Computed values

rhombohedral Ag1 F2 K1 in R-3m, rhombohedral
functional: AFQMC
cohesive energy: 3.332 eV/atom

orthorhombic Pb6 S2 Se1 Te3 in Amm2, orthorhombic
functional: evGW0@r²SCAN
calculated band gap: 0.74 eV

tetragonal Al1 Rh1 W2 in I4/mmm, tetragonal, in the W2RhCo lattice
functional: vdW-DF-cx
density of states within about 0.2 eV of the Fermi level: 0.691 states/eV per atom
mean Fermi velocity: 4.207 10⁵ m/s

monoclinic Al2 Ba2 Cd3 Si2 Zn1 in C2, monoclinic
functional: HSE06
energy of formation: -0.28 eV/atom